DFT results

When an O atom (bonded to 1 In and 3 Zn; 3.19 Å from the defect) at interstitial H (charge -1; as H on metal; nearest metals Ga at 1.7 Å, In at 1.9 Å, Zn at 2.7 Å, In at 3.1 Å and Zn at 3.2 Å) in amorphous multicomponent oxide with In, Ga and Zn cations in a mole ratio of 1:1:2 is calculated with r2SCAN meta-GGA (remark: not checked against measurements; a learned potential made the glass; usually not the lowest form at this charge; without the cell's charged background, about 0.2 eV higher per unit of positive charge; with the core hole its sign may differ), the initial-state O 1s binding-energy shift (relative to its element's mean in the defect-free film) is 0.13 eV and the initial-state O 1s binding-energy shift (relative to the same atom without the defect) is 0.02 eV.